{"compound": "indium borate", "space_group": "P-62c", "method": "r2SCAN", "ρ [g/cm3]": 5.33, "ΔE vs. competing phases [meV/atom]": 125, "cohesive energy Ec [eV/atom]": 5.58}
{"compound": "RbCu2TaS4", "space_group": "C2/m", "method": "r2SCAN", "ρ [g/cm3]": 5.03, "ΔE vs. competing phases [meV/atom]": 96, "cohesive energy Ec [eV/atom]": 4.45, "density of states at the Fermi level [per eV per atom]": 0.17}
{"compound": "chalcopyrite copper aluminum disulfide", "method": "r2SCAN", "ρ [g/cm3]": 3.50, "ΔE vs. competing phases [meV/atom]": -62, "cohesive energy Ec [eV/atom]": 4.32, "measured": "density = 3.47 g/cm³ (chalcopyrite)"}
{"compound": "TiCu5In2", "space_group": "P4/mmm", "method": "r2SCAN", "ρ [g/cm3]": 8.52, "ΔE vs. competing phases [meV/atom]": 57, "cohesive energy Ec [eV/atom]": 3.66, "density of states at the Fermi level [per eV per atom]": 0.33}
{"compound": "Rb12Zn17GeS24", "space_group": "P1", "system": "treated as non-magnetic", "method": "r2SCAN", "ρ [g/cm3]": 3.77, "cohesive energy Ec [eV/atom]": 3.12}
{"compound": "SrLaAlVO6", "space_group": "I-4m2", "method": "r2SCAN+U", "ρ [g/cm3]": 5.95}
{"compound": "YCF", "space_group": "C2/m", "method": "r2SCAN", "ρ [g/cm3]": 4.70, "ΔE vs. competing phases [meV/atom]": 51, "cohesive energy Ec [eV/atom]": 6.42, "density of states at the Fermi level [per eV per atom]": 0.18}
{"compound": "Ta2WB2C2", "space_group": "P-6m2", "method": "r2SCAN", "ρ [g/cm3]": 13.83, "cohesive energy Ec [eV/atom]": 7.91, "density of states at the Fermi level [per eV per atom]": 0.085}
{"compound": "nickel tantalate", "space_group": "Pbcn", "method": "r2SCAN+U", "ρ [g/cm3]": 8.54, "ΔE vs. competing phases [meV/atom]": 9}
{"compound": "NaLi2Hg2Zn7In3S15", "space_group": "Cm", "method": "r2SCAN", "ρ [g/cm3]": 4.66, "cohesive energy Ec [eV/atom]": 3.13}
{"compound": "lutetium carbodiimide", "space_group": "C2/m", "method": "r2SCAN", "ρ [g/cm3]": 4.80, "ΔE vs. competing phases [meV/atom]": 55, "cohesive energy Ec [eV/atom]": 6.32}
{"compound": "KSr2Y2ZrSb2S2Cl", "space_group": "P4/nmm", "method": "r2SCAN", "ρ [g/cm3]": 4.42, "ΔE vs. competing phases [meV/atom]": 53, "density of states at the Fermi level [per eV per atom]": 0.34}